First-principles data

Calculations on the (001) surface of CaWO4 in I41/a (5.8 Å film) with DFT-PBE yield an E_surf of 0.38 J m-2.
Calculations on the lithium rhodium arsenide LiRh₂As in Fm3̄m, no. 225 with BLYP yield a V/N of 14.1 Å3/atom.
Calculations on a two-dimensional crystal of VHfSe₂Te₂ in Pm, no. 6 (number of layers: 1) with DFT-PBE (remark: doubtful: it includes the strain energy of another functional's geometry) yield a formation energy per atom of -0.78 eV/atom.
With GFN1-xTB (tight binding), we obtain for a thallium dopant on a tin site in SnGe₅Si₂ in P3m1, no. 156 (1-in-4 replacement) a density of states N(E) averaged over approximately E_F ± 0.4 eV of 0.141 states/eV per atom.
Calculations on a sheet of SnSSe in P3m1 (2 layers) with r2SCAN+rVV10 yield an EA of 5.21 eV.
Calculations on the (001) surface of ZnBi2O6 in P42/mnm (14.9 Å film) with WC yield a workfunction of 6.59 eV.
With optB86b-vdW, we obtain for the (110) face of niobium tungsten carbide NbWC₂ in P4/mmm, no. 123 (6.6 Å slab) a density of states N(E) averaged over approximately E_F ± 0.2 eV of 0.582 states/eV per atom.
With MS2, we obtain for C5Si7 in P3m1 a density of states N(E) averaged over approximately E_F ± 0.4 eV of 0.164 states/eV per atom.
Calculations on the neutral copper vacancy (site 1 of 4) in intermetallic Cu₆AlSn in Pmm2, no. 25 (cell size N_atoms = 32) with DFT-PBEsol yield an average displacement of first-nearest-neighbor atoms away from the defect site of 0.001 Å and a maximum atomic displacement in the host lattice of 0.153 Å.
With DFT-PBE, we obtain for the hafnium zirconium nitride HfZr₅N₄ in Pm, no. 6 a density of states N(E) averaged over approximately E_F ± 0.4 eV of 0.502 states/eV per atom and a ΔH_mix relative to Hf₃N₂ (R3̄m) and Zr₃N₂ (R3̄m) of -1.907 meV per atom.
With DFT-PBE, we obtain for GaAl5As3P3 in Pmm2 a one-third of the trace of the high-frequency dielectric tensor of 9.298 and a static refractive index n(0) averaged over directions of 3.049.
Calculations on a selenium dopant on a carbon site in HfTi₂CN₂ in I4/mmm, no. 139 (1-in-5 replacement) with DFT-PBE (remark: doubtful: it includes the strain energy of another functional's geometry) yield a substitution energy E_sub of 3.40 eV.